[LDA] NbMoWReSe8 (space group Pmm2), biaxial ε_∥ = +1.5%, (010) plane: average DOS within approximately ±0.4 eV of the Fermi level = 0.409 states/eV per atom
[LDA] C20H16Br4FeS8Se8 (space group P-1), -2.4% biaxial strain in (010), no Poisson relaxation: average DOS within approximately ±0.4 eV of the Fermi level = 0.118 states/eV per atom, spin polarization near the Fermi level = -41.88 %, maximum local spin moment = 3.470 Bohr magnetons
[optB86b-vdW] TaIrGe (space group P-42m): average DOS within approximately ±0.4 eV of the Fermi level = 0.247 states/eV per atom
[PBEsol] BeAg2GeSe4 (space group Ama2): average DOS within approximately ±0.4 eV of the Fermi level = 0.393 states/eV per atom, ΔE vs. I-4 order = 104.1 meV atom⁻¹
[r²SCAN+SOC] CsUAgS3 (space group Cmcm): average DOS within approximately ±0.4 eV of the Fermi level = 0.347 states/eV per atom, maximum local spin moment = 1.965 Bohr magnetons, largest absolute orbital contribution to an atom's magnetic moment = 0.980 Bohr magnetons
[HSE06] NbMo2Si3C6 (space group P3m1): average DOS within approximately ±0.4 eV of the Fermi level = 0.222 states/eV per atom
[r2SCAN] Sc4CSeS (space group Imma): average DOS within approximately ±0.4 eV of the Fermi level = 0.545 states/eV per atom
[rev-vdW-DF2] Li2CaAsP (space group Cm): average DOS within approximately ±0.4 eV of the Fermi level = 0.173 states/eV per atom
[AM05] Hf4Pt4Zn3Cd (space group P-1), +2.4% biaxial strain in (010), no Poisson relaxation: average DOS within approximately ±0.4 eV of the Fermi level = 0.443 states/eV per atom
[LDA] Nb3MoSe2Te6 (space group P3m1), -1% uniaxial deformation along [1-100]: average DOS within approximately ±0.4 eV of the Fermi level = 0.680 states/eV per atom
[MGGAC] CoRh3Bi4P4 (space group P1), biaxial ε_∥ = -3%, (100) plane (remark: doubtful: the average over energy may be far from the value at the Fermi level itself, and can even change the other way): average DOS within approximately ±0.4 eV of the Fermi level = 0.179 states/eV per atom
[r²SCAN+D3(BJ)] TaW3S4Se4 (space group Imm2), biaxial ε_∥ = -1.6%, (010) plane: average DOS within approximately ±0.4 eV of the Fermi level = 0.289 states/eV per atom, elastic strain energy = 8.487 meV atom⁻¹, average in-plane stress (tensile positive) = -4.425 GPa
[r2SCAN] Ba3Ta2CrO9 (space group P-3m1), +2% uniaxial strain along [0001], other dimensions held: average DOS within approximately ±0.4 eV of the Fermi level = 0.165 states/eV per atom, maximum local spin moment = 2.330 Bohr magnetons, elastic strain energy = 5.078 meV atom⁻¹, uniaxial tensile stress (negative in compression) = 5.996 GPa
[HSE06] TaV3O8 (space group R-3), at the lattice parameters of TaIr3O8: average DOS within approximately ±0.4 eV of the Fermi level = 0.141 states/eV per atom, spin polarization near the Fermi level = 100 %, maximum local spin moment = 1.264 Bohr magnetons
[PBEsol] Sn4SbAs2 (space group P1): average DOS within approximately ±0.4 eV of the Fermi level = 0.375 states/eV per atom, ΔE vs. I-42m order = 10.38 meV atom⁻¹
[r²SCAN+rVV10] arsenic monosulfide (space group Cmc21): average DOS within approximately ±0.4 eV of the Fermi level = 0.392 states/eV per atom